Simulation summary

Compound  System  Functional  Result
gaseous Al(nPr)Cl2  -  PBE0-D3(BJ)  Al-C internuclear separation (center-ligand) 1.940 Å; Al-Cl internuclear separation (center-ligand) 2.094 Å; intrinsic atomic orbital charge on the central Al 1.05 e; atoms-in-molecules (AIM) charge of the central Al atom 2.33 e
product complex of the gas-phase ligand exchange Ir(EtCp)(cod) + Al(CH3)3 → Ir(CH3)(cod) + Al(EtCp)(CH3)2  singlet; cod: 1,5-cyclooctadiene  ωB97X-D3(BJ)  r(Al–C) for the bond made in the reaction 2.20 Å; Mayer bond order (MBO) of the Al–C bond created during the reaction 0.62
transition state of the gas-phase ligand exchange Pt(MeCp)(CH3)3 + AlH3 → PtH(MeCp)(CH3)2 + AlH2(CH3)  singlet path, step 1 of 2  ωB97X-D3(BJ)  r(Al–C) for the bond made in the reaction 2.36 Å; Mayer bond order (MBO) of the Al–C bond created during the reaction 0.33
gas-phase association complex of Al(CH₃)₃ and Si(OCH₃)(OSiH₃)₃ preceding formation of Al(OSi(OSiH₃)₃)(CH₃)₂ with loss of C₂H₆  singlet; second reactant: a molecular model of a methoxy group; surface modeled: silica  ωB97X-D3(BJ)  Al–C separation for the bond that undergoes scission in the reaction 1.98 Å; MBO(Al–C) for the bond broken during the reaction 1.08; C–O separation for the bond that undergoes scission in the reaction 1.45 Å; MBO(C–O) for the bond broken during the reaction 0.82; r(Al–O) for the bond made in the reaction 2.01 Å; Mayer bond order (MBO) of the Al–O bond created during the reaction 0.38
transition state (TS) of Al(CH₃)₃(g) + Si(OCH₃)(OSiH₃)₃(g) → Al(CH₃O)(CH₃)₂(g) + Si(CH₃)(OSiH₃)₃(g)  singlet path; second reactant: a molecular model of a methoxy group; surface modeled: silica  ωB97X-D3(BJ)  r(Al–C) for the bond being broken 2.18 Å; Mayer bond order of the scissile aluminum–carbon bond 0.43; r(Si–O) for the bond being broken 1.83 Å; Mayer bond order of the scissile silicon–oxygen bond 0.66; d(Al–O) of the forming bond 1.81 Å; MBO(Al···O) for the bond being formed 0.68
intermediate in the gas-phase ligand-exchange reaction Rh(CH₂CHCH₂)(CO)₂ + Al(CH₃)₃ → Rh(CH₃)(CO)₂ + Al(CH₂CHCH₂)(CH₃)₂  singlet, with both the old and the new bonds  ωB97X-D3(BJ)  r(Al–C) for the bond made in the reaction 2.07 Å; Mayer bond order (MBO) of the Al–C bond created during the reaction 0.84